Simulation summary

With HSE06 hybrid DFT, we obtain for trigonal HgSe$_{7}$ in No. 152 a theoretical electronic band gap of 1.83 eV.

With r2SCAN meta-GGA, we obtain for monoclinic MoSr$_{3}$O$_{6}$ in No. 14 a cell volume per atom of 14.2 Å³ per atom.

With r2SCAN meta-GGA, we obtain for monoclinic ZnCu$_{2}$SiTe$_{2}$S$_{2}$ in No. 5 a cell volume per atom of 21.9 Å³ per atom.

With Boltzmann equation in r2SCAN+rVV10, we obtain for monoclinic Mg$_{2}$Sr$_{2}$Sb$_{3}$ in No. 12 a relative coherence contribution to the lattice thermal conductivity at 300 K (BTE, r2SCAN) of 5.79 %, an anisotropy factor κ$_{lat}$(max)/κ$_{lat}$(min) at T = 300 K from the BTE with the r2SCAN meta-GGA of 1.51, a smallest principal value of the lattice thermal conductivity tensor at 300 K from the Boltzmann transport equation with r²SCAN of 1.74 W m⁻¹ K⁻¹, a mean fractional phonon linewidth at T = 300 K from r²SCAN Boltzmann transport calculations of 1.27 % and a κ$_{l}$,avg (300 K, phonon BTE, r2SCAN) of 2.18 W m⁻¹ K⁻¹.

Calculations on cubic AgS in No. 216 with r2SCAN meta-GGA yield an rms Fermi velocity of 5.03 10⁵ m/s, a plasma frequency for light polarized along a of 5.26 eV, a plasma frequency along the b axis of 5.26 eV and an ω$_{p}$ (E ∥ c) of 5.26 eV.

With r2SCAN+rVV10, we obtain for the (105) surface of Na7SBr2 in P4/mmm (remark: perhaps lowered by a distortion) a surface formation energy of 0.14 J/m2.

With r2SCAN meta-GGA, we obtain for orthorhombic AgPd$_{2}$MgCa$_{3}$ in No. 63 an E$_{form}$ of -0.54 eV per atom.

Calculations on orthorhombic Mg$_{2}$SbN$_{3}$ in No. 44 with r2SCAN meta-GGA yield an incompressibility of 126 GPa.